Crystal  System  Theory  Remark  Result
Sn_4 on Mo(110)-(2×1)-O (0.5 ML, threefold hollow sites)  lowest-energy geometry found, no chemical reaction with the support  r2SCAN+rVV10  this method missed its lab check; a larger cell may hold a lower, longer shape  energy released per atom when isolated adatoms aggregate into the cluster (positive if exothermic) -0.09 eV; energy cost of splitting off one atom as an isolated adatom -0.27 eV; mean adsorption energy per atom relative to free atoms (positive = exothermic) 3.49 eV; fragmentation energy into adsorbed clusters of 2 and 2 atoms -0.36 eV
5-atom Fe cluster on a single sheet of h-BN  lowest-energy geometry found, no chemical reaction with the support  rev-vdW-DF2  the same calculation in r2SCAN+rVV10 missed its lab check  energy released per atom when isolated adatoms aggregate into the cluster (positive if exothermic) 2.30 eV; energy cost of splitting off one atom as an isolated adatom 3.53 eV; E_form per atom (vs. bulk metal) 2.44 eV; mean adsorption energy per atom relative to free atoms (positive = exothermic) 2.59 eV; fragmentation energy into adsorbed clusters of 3 and 2 atoms 3.85 eV
4-atom Mg nucleus on a Co(0001) substrate  lowest-energy geometry found, no chemical reaction with the support  r2SCAN+rVV10  this method missed its lab check; a larger cell may hold a lower, longer shape  energy released per atom when isolated adatoms aggregate into the cluster (positive if exothermic) -0.08 eV; E_form per atom (vs. bulk metal) -0.44 eV; mean adsorption energy per atom relative to free atoms (positive = exothermic) 2.26 eV; fragmentation energy into adsorbed clusters of 2 and 2 atoms -0.12 eV
a 5-atom Bi cluster on monolayer 1T-SnS2  lowest form found, unreacted with the surface  rev-vdW-DF2  the same calculation in r2SCAN+rVV10 missed its lab check; the intact adatom is only metastable  energy released per atom when isolated adatoms aggregate into the cluster (positive if exothermic) 1.06 eV; energy cost of splitting off one atom as an isolated adatom 1.28 eV
cluster of 2 antimony atoms on the ruthenium (0001) surface with a quarter monolayer of oxygen ordered (2×2) in hcp hollow sites  lowest-energy geometry found, no chemical reaction with the support  DFT (PBEsol)  the same calculation in r2SCAN+rVV10 missed its lab check; rests on an intact structure that is metastable against reacting with the surface  energy released per atom when isolated adatoms aggregate into the cluster (positive if exothermic) -0.10 eV; energy cost of splitting off one atom as an isolated adatom -0.20 eV; mean adsorption energy per atom relative to free atoms (positive = exothermic) 4.29 eV
supported In_3 cluster on bare RuAl(110)  lowest-energy geometry found, no chemical reaction with the support  DFT (PBEsol)  the same calculation in r2SCAN+rVV10 missed its lab check  energy released per atom when isolated adatoms aggregate into the cluster (positive if exothermic) 0.01 eV; energy cost of splitting off one atom as an isolated adatom 0.01 eV; mean adsorption energy per atom relative to free atoms (positive = exothermic) 3.57 eV
a 2-atom Zn cluster on Rh(111)  lowest form found, unreacted with the surface  RPBE  the same calculation in r2SCAN+rVV10 missed its lab check  energy released per atom when isolated adatoms aggregate into the cluster (positive if exothermic) 0.01 eV; energy cost of splitting off one atom as an isolated adatom 0.03 eV; E_form per atom (vs. bulk metal) -0.51 eV; mean adsorption energy per atom relative to free atoms (positive = exothermic) 1.25 eV
W_2 on Si(100)-(2×1) fully terminated by H at one H per dimer atom  most stable isomer identified, with any surface reaction  r2SCAN+rVV10  this method missed its lab check; an atom lies within the surface; includes the cost of raising sunken adatoms to the surface; it reacts with the surface, and a lower structure may well be missing  energy released per atom when isolated adatoms aggregate into the cluster (positive if exothermic) 0.37 eV
a 4-atom Sn cluster on monolayer 1T-PtSe2  lowest form found, unreacted with the surface  HSE06+D3(BJ)//r2SCAN+rVV10  the same calculation in r2SCAN+rVV10 missed its lab check; the program warned about an electronic state  energy released per atom when isolated adatoms aggregate into the cluster (positive if exothermic) 1.09 eV; mean adsorption energy per atom relative to free atoms (positive = exothermic) 2.76 eV; fragmentation energy into adsorbed clusters of 2 and 2 atoms 1.88 eV
Sn_4 cluster on β-Si₃N₄(101̄0) with 4.5 NH₂ and 4.5 NH groups per nm²  lowest-energy geometry found, no chemical reaction with the support  r2SCAN+rVV10  this method missed its lab check; may include a change of the surface itself  energy released per atom when isolated adatoms aggregate into the cluster (positive if exothermic) 1.20 eV; energy cost of splitting off one atom as an isolated adatom 2.34 eV; mean adsorption energy per atom relative to free atoms (positive = exothermic) 2.64 eV; fragmentation energy into adsorbed clusters of 2 and 2 atoms 2.18 eV
supported Nb_5 cluster on bare ZrN(100)  lowest-energy geometry found, no chemical reaction with the support  r2SCAN+rVV10  this method missed its lab check  energy released per atom when isolated adatoms aggregate into the cluster (positive if exothermic) 1.49 eV; E_form per atom (vs. bulk metal) 1.40 eV; mean adsorption energy per atom relative to free atoms (positive = exothermic) 5.36 eV; fragmentation energy into adsorbed clusters of 3 and 2 atoms 2.27 eV
a 5-atom Nb cluster on monolayer MoSe2  lowest form found, unreacted with the surface  rev-vdW-DF2  the same calculation in r2SCAN+rVV10 missed its lab check  energy released per atom when isolated adatoms aggregate into the cluster (positive if exothermic) 2.46 eV; energy cost of splitting off one atom as an isolated adatom 3.62 eV; E_form per atom (vs. bulk metal) 2.44 eV
a 5-atom Mn cluster on bare TaC(100)  lowest form found, unreacted with the surface  r2SCAN+rVV10  this method missed its lab check  energy released per atom when isolated adatoms aggregate into the cluster (positive if exothermic) 0.77 eV; energy cost of splitting off one atom as an isolated adatom 0.79 eV; mean adsorption energy per atom relative to free atoms (positive = exothermic) 2.96 eV; fragmentation energy into adsorbed clusters of 3 and 2 atoms 1.20 eV
a 2-atom Re cluster on bare WC(0001), ending in W  lowest form found, unreacted with the surface  r2SCAN+rVV10  this method missed its lab check  energy released per atom when isolated adatoms aggregate into the cluster (positive if exothermic) -0.03 eV; energy cost of splitting off one atom as an isolated adatom -0.06 eV; E_form per atom (vs. bulk metal) 1.72 eV; mean adsorption energy per atom relative to free atoms (positive = exothermic) 6.24 eV
Co_3/h-La₂O₃(0001) (bare)  lowest-energy geometry found, no chemical reaction with the support  r2SCAN+rVV10  this method missed its lab check  energy released per atom when isolated adatoms aggregate into the cluster (positive if exothermic) 1.11 eV; energy cost of splitting off one atom as an isolated adatom 1.98 eV; mean adsorption energy per atom relative to free atoms (positive = exothermic) 2.88 eV
Re_5/θ-TaN(0001)-Ta (clean surface, Ta-terminated)  lowest-energy geometry found, no chemical reaction with the support  DFT (PBEsol)  the same calculation in r2SCAN+rVV10 missed its lab check; a larger cell may hold a lower, longer shape  energy released per atom when isolated adatoms aggregate into the cluster (positive if exothermic) 0.25 eV; energy cost of splitting off one atom as an isolated adatom 0.26 eV; E_form per atom (vs. bulk metal) 0.92 eV; mean adsorption energy per atom relative to free atoms (positive = exothermic) 7.87 eV; fragmentation energy into adsorbed clusters of 3 and 2 atoms 1.05 eV
a 6-atom Mn cluster on Ta(110)  lowest form found, unreacted with the surface  RPBE  the same calculation in r2SCAN+rVV10 missed its lab check; its magnetic state differs between methods  energy released per atom when isolated adatoms aggregate into the cluster (positive if exothermic) 0.12 eV; energy cost of splitting off one atom as an isolated adatom 0.20 eV; mean adsorption energy per atom relative to free atoms (positive = exothermic) 3.13 eV; fragmentation energy into adsorbed clusters of 4 and 2 atoms 0.30 eV; fragmentation energy into adsorbed clusters of 3 and 3 atoms 0.25 eV
Bi_n (n = 2) on bare rutile-phase TiO₂(110)  lowest-energy geometry found, no chemical reaction with the support  rev-vdW-DF2  the same calculation in r2SCAN+rVV10 missed its lab check; depends on the slab's thickness  energy released per atom when isolated adatoms aggregate into the cluster (positive if exothermic) 0.83 eV; energy cost of splitting off one atom as an isolated adatom 1.66 eV; mean adsorption energy per atom relative to free atoms (positive = exothermic) 1.94 eV
supported Mn_5 cluster on bare RuO₂(110)  lowest-energy geometry found, no chemical reaction with the support  r2SCAN+rVV10  this method missed its lab check; rests on an intact structure that is metastable against reacting with the surface; the slab's magnetism may be an artefact  energy released per atom when isolated adatoms aggregate into the cluster (positive if exothermic) -0.03 eV; energy cost of splitting off one atom as an isolated adatom -0.11 eV; mean adsorption energy per atom relative to free atoms (positive = exothermic) 3.88 eV
a 5-atom In cluster on monolayer MoTe2  lowest form found, unreacted with the surface  r2SCAN+rVV10  this method missed its lab check  energy released per atom when isolated adatoms aggregate into the cluster (positive if exothermic) 0.49 eV; energy cost of splitting off one atom as an isolated adatom 0.56 eV; mean adsorption energy per atom relative to free atoms (positive = exothermic) 1.80 eV; fragmentation energy into adsorbed clusters of 3 and 2 atoms 1.50 eV
4-atom Sb nanocluster on a single-layer 1T-HfS₂ nanosheet  lowest-energy geometry found, no chemical reaction with the support  r2SCAN+rVV10  this method missed its lab check  energy released per atom when isolated adatoms aggregate into the cluster (positive if exothermic) 1.91 eV; energy cost of splitting off one atom as an isolated adatom 2.94 eV; mean adsorption energy per atom relative to free atoms (positive = exothermic) 2.39 eV; fragmentation energy into adsorbed clusters of 2 and 2 atoms 3.26 eV
supported Mg_4 cluster on bare GaN(101̄0)  lowest-energy geometry found, no chemical reaction with the support  r2SCAN+rVV10  this method missed its lab check; the intact adatom is only metastable  energy released per atom when isolated adatoms aggregate into the cluster (positive if exothermic) 0.06 eV; energy cost of splitting off one atom as an isolated adatom 0.01 eV
a 2-atom Ru cluster on TiN(111), with a full layer of NH in the places of the next N  lowest form found, unreacted with the surface  r2SCAN+rVV10  this method missed its lab check; the intact adatom is only metastable; rests on an intact structure that is metastable against reacting with the surface; an idealized termination  energy released per atom when isolated adatoms aggregate into the cluster (positive if exothermic) -0.13 eV; energy cost of splitting off one atom as an isolated adatom -0.25 eV
3-atom Mg nanocluster on the adsorbate-free NiSi(010) surface (Pnma, b the shortest lattice vector)  lowest-energy geometry found, no chemical reaction with the support  r2SCAN+rVV10  this method missed its lab check; the thin slab distorts; the surface is metastable, as it has a lower form  energy released per atom when isolated adatoms aggregate into the cluster (positive if exothermic) -0.02 eV; energy cost of splitting off one atom as an isolated adatom -0.02 eV; E_form per atom (vs. bulk metal) -0.85 eV; mean adsorption energy per atom relative to free atoms (positive = exothermic) 2.67 eV